r2SCAN-L predicts that Fe [Fm-3m] (+1.2% shear strain between [001] and [110]) has a density of states within about 0.2 eV of the Fermi level of 1.161 states/eV per atom, a mean Fermi velocity of 4.200 10⁵ m/s, a spin polarisation near the Fermi level of 19.43 %, a largest spin moment on one atom of 1.018 μB, an energy relative to the unstrained cell of 13.11 meV/atom and a shear stress of 2.777 GPa. Experimentally, unstrained Fe (γ, Fm-3m) has an ordered moment of 0.7 μB (for Fe, neutron diffraction).
PBEsol+DMFT predicts that Ba2CuFeO3S [P4/nmm] has a largest lasting moment of a d shell in the paramagnet of 4.676 μB and a largest instantaneous moment of a d shell of 4.706 μB.